DFT results

Ba3In2MoO9 (space group P-3m1) by r2SCAN + SOC → spin-splitting energy ΔE (VB) 0.00 meV, linear-in-k valence-band spin-splitting parameter 0.00 eV Å, magnitude of the conduction-band spin splitting 0.00 meV, spin-splitting parameter α of the conduction band 0.00 eV Å
PtAgSb6 (space group C2/m, no. 12) by r2SCAN+rVV10 → minimum Pt–Sb interatomic distance 2.68 Å, minimum Ag–Sb interatomic distance 2.79 Å
Ba5P5I3 (space group C2/m, no. 12) by r2SCAN+rVV10 → elastic stiffness constant C44 25.1 GPa, elastic stiffness constant C55 13.9 GPa, elastic stiffness constant C66 13.2 GPa, elastic stiffness constant C15 9.4 GPa, elastic stiffness constant C25 -3.8 GPa, elastic stiffness constant C35 -4.9 GPa
CuCo2FeCr8S16 (space group R3m, no. 160) by r²SCAN → depth of the opposite-spin VBM below the overall VBM 0.12 eV, width of the fully spin-polarized energy window above the CBM 0.66 eV
AcReH9 (space group P63/mmc, no. 194) by r²SCAN → absorptive part of the interband relative permittivity at 0.5 eV 0.45, absorptive part of the interband relative permittivity at 0.75 eV 2.3, absorptive part of the interband relative permittivity at 1 eV 3.8, absorptive part of the interband relative permittivity at 1.25 eV 4.1, absorptive part of the interband relative permittivity at 1.5 eV 2.9, absorptive part of the interband relative permittivity at 2 eV 3.2
Zr6Mn2Au (space group Immm, no. 71) by r²SCAN → magnetization M 0.23 Bohr magnetons per atom
Mg2PdSn (space group P4/mmm, no. 123) by r²SCAN → Pd 4d partial density of states at the Fermi level per eV per Pd atom 0.14, Sn 5s partial density of states at the Fermi level per eV per Sn atom 0.081, Sn 5p partial density of states at the Fermi level per eV per Sn atom 0.35
Ni4S (space group P-421c, no. 114) by r²SCAN → DOS at the Fermi level 0.72 per eV per atom